Simulation summary

Formula  Space group  Theory  Remark  Enthalpy of formation [eV/atom]
TiCuSb  P6_3/mmc, #194  vdW-DF  doubtful: it includes the strain energy of another functional's geometry  -0.02